First-principles data

ruthenium silicide (Ru₂Si) (I4/mmm, tetragonal); DFT (r2SCAN); electrons per atom (filled shells, Ru 4d) 7.4; band centre from the Fermi level (filled shells, Ru 4d) -3.15 eV; electrons per atom (filled shells, Si 3p) 2.6; band centre from the Fermi level (filled shells, Si 3p) -5.16 eV
intermetallic Zr₄AgZn (P4/mmm, tetragonal); DFT (r2SCAN); energy of formation -0.15 eV per atom
niobium gold boride (Nb₂AuB₂) (Cmmm, orthorhombic); DFT (r2SCAN); states at the Fermi level per eV per atom of its element (Nb 4d) 0.69; states at the Fermi level per eV per atom of its element (Au 5d) 0.13; states at the Fermi level per eV per atom of its element (B 2p) 0.059
intermetallic TiCrRuGa (F4̄3m, cubic); DFT (r2SCAN); net moment 0.75 μB per atom
Pd8AlP2 (C2/m); DFT (r2SCAN); permittivity at 633 nm (ε1) -4.3; permittivity at 633 nm (ε2) 18
Sr2Au7Ga (P-4m2); DFT (r2SCAN); energy of formation -0.51 eV per atom
C₁₆H₁₄N₄O (P2₁, monoclinic); hybrid DFT (HSE06); theoretical band gap 4.95 eV
NbAuGa (P21/m); DFT (r2SCAN); energy of formation -0.27 eV per atom